Task: estimate the RPBE on r²SCAN+rVV10 geometries result for one V atom on free-standing monolayer 1T-HfSe2 with two Se vacancies, one in each face and as close as they can be (remark: not checked against measurements; the top is a crossing of two electronic states; the empty opening is metastable; assumes that the spin changes freely).
Answer: cross-layer diffusion barrier starting at the landing site 0.92 eV and energy barrier for passing through the monolayer from its lowest-energy site 1.04 eV

Task: estimate the hybrid DFT (HSE06) result for a-In-Zn-O (In:Zn = 5:1) containing an F_i defect (site occupied as fluoride at defect charge -1, In cations 2.21, 2.32 and 2.36 Å from F, electron chemical potential at the CBM, ½F2 reference state) (remark: a learned potential made the glass; not checked against measurements; one site in one model).
Answer: formation energy of the defect in the -1 charge state -2.96 eV

Task: estimate the DFT (LDA) result for polar o-HfO2 with 3.12% of the cations replaced by Ca and 1.56% of the O sites left vacant as compensation (film orientation (001), biaxial strain +2%, one Hf31CaO63 SQS, switching path: uniform, via tetragonal) (remark: not checked against measurements; the tetragonal structure is no minimum here, so the path may pass by others).
Answer: E_reversed − E_initial (dopants fixed in place) 12.2 meV per formula unit and spontaneous polarisation along c, taken as half the switched charge 46.7 μC/cm²

Q: What does DFT-PBEsol give for a 2-atom Ta nanocluster on the (0001) face of 4H-SiC, with one hydrogen atom bound to each outermost silicon atom (lowest-energy structure found, surface reactions included) (remark: the same calculation in r2SCAN+rVV10 missed its lab check; it reacts with the surface, and a lower structure may well be missing)?
A: The cluster binding energy per atom vs. separated adatoms on the surface (positive = bound) is 1.27 eV, the energy per atom relative to the bulk metal is 3.10 eV and the binding energy per atom relative to free atoms (positive = bound) is 5.84 eV.

Task: estimate the HSE06+rVV10 on r²SCAN+rVV10 geometries result for Ta adatom on a free-standing 1T-PtSe2 monolayer with a nearest-neighbour Se divacancy across the layer, one vacancy in the top and one in the bottom face (remark: not checked against measurements; a trap on the path costs more to leave).
Answer: cross-layer diffusion barrier starting at the landing site 0.94 eV

Q: What does a mean-field microkinetic model on rev-vdW-DF2 (worse than guessing on published processes) give for thermal ALD of Ru on Ru(0001) using RuH2(PF3)4 and N2H4 (doses: 10 Pa for 2 s then 100 Pa for 10 s, with 5 s purges) (remark: this model missed its lab check; no growth of Ru; that may be false, as this functional puts deposition too far uphill)?
A: The net Ru loading per cycle at T = 100 °C is 0.14 atoms/nm².

Q: What does LAK ΔSCF on r²SCAN geometries give for the O atom (of those within 4 Å) whose 1s level changes most at interstitial H (charge -1) in reduced-density amorphous InGaZnO4 (ρ = 5.24 g cm⁻³) (remark: not checked against measurements; a learned potential made the glass; some sites aren't minima in HSE06; some sites include a lasting rearrangement of the glass; most sites probably have a lower form)?
A: The intersite spread in the chemical shift of the O 1s photoelectron binding energy (1σ, 32 sites) is 0.45 eV.

Task: estimate the r²SCAN+rVV10 result for the band of the scissor of GeH2 bonded to Ge and Si (mixed with the scissor of GeH2 bonded to Ge; one mode per cell) at the reacting site after the step Ge2H6(g) → Ge2H5* + H* (at neighbouring atoms of two dimers in one row (bare Si and bare Si)) on (2×1) reconstruction of clean Si(001) (2.4 nm² supercell) (remark: the product may have lower forms).
Answer: harmonic vibrational frequency 842 cm^-1 and harmonic frequency with H replaced by D 600 cm^-1

Q: What does transition-state theory on r²SCAN+rVV10 (no better than guessing on published processes) give for the initial uptake of MoCl5 after the inhibitor acetylacetone (enol) (100 Pa; a full layer wherever it stays) on pristine Mo(110) compared with an amorphous Si3N4 surface carrying 4.3 NH2 and 4.3 NH groups per nm² (under 10 Pa of precursor) (remark: this method missed its lab check on sticking probabilities; first steps on ideal surfaces, not a film's selectivity; one patch of a glass that a learned potential made; the limits are for a further step that takes 1 s or no time; the slab has a lower form; this approach missed its lab check on selectivity; uptake on Mo(110) is rough; uptake on Si3N4 may be too high)?
A: The lower limit of log_10[R_uptake(Mo(110))/R_uptake(Si3N4)] at 400 °C is -6.4, the lower limit of log_10[R_uptake(Mo(110))/R_uptake(Si3N4)] at 550 °C is 13.7, the log10(uptake rate on Mo(110) / uptake rate on Si3N4) at 400 °C, upper limit is 0.1 and the log10(uptake rate on Mo(110) / uptake rate on Si3N4) at 550 °C, upper limit is 35.3.

Task: estimate the hybrid DFT (HSE06) result for interstitial Mg (Mg_i) in Al7BN8 in Cm (alloy with ordered site occupancies) (remark: the guest may have taken a host atom's site).
Answer: r_min(Mg–N), charge state q = +1 2.03 Å and r_min(Mg–N), charge state q = 0 2.07 Å

Task: estimate the ωB97M-V//ωB97X-D3(BJ) result for gaseous Ir(cod) (name: (1,5-cyclooctadiene)iridium).
Answer: change in cation energy upon geometry optimization from the neutral structure -0.14 eV and E(anion, optimized) − E(anion, neutral geometry) -0.07 eV

Q: What does r²SCAN+rVV10//rev-vdW-DF2 give for Al(C2H5)2F* → Al(C2H5)F* + C2H5* on Al/Rh-terminated RhAl(110) (remark: the same calculation in rev-vdW-DF2 missed its lab check)?
A: The activation energy from the adsorbed reactant is 0.15 eV and the transition-state energy referenced to the vapour-phase reactant is -2.07 eV.